## H-elimination step cyclo[CH(O)CH2CH2CHCHCH]* → cyclo[CCHCH(O)CH2CH2CH]* + H* on an W(110) slab
harmonic transition-state theory on RPBE//rev-vdW-DF2 results
log10(k_1/s⁻¹), forward step, T = 200 °C: 9.7
log10(k_1/s⁻¹), forward step, T = 300 °C: 10.4
log10(k_1/s⁻¹), forward step, T = 400 °C: 10.8
log10 of the reverse rate constant in s⁻¹ at 300 °C, per site at unit coverages: 4.1

## a regular In-O bond near the interface of amorphous Al2O3 on amorphous InGaZnO4, 3.3 Å into the amorphous InGaZnO4 from interface 2, total charge 0, reaction: In-O + HF → In-F + H-O
DFT-HSE06 results
remark: one path at one site in one model; the start was held apart, and is no minimum; the start is hardly a minimum; a higher saddle may be missing; more than one step, with one saddle converged; the path dips below its start; not checked against measurements
E_a (forward): 0.02 eV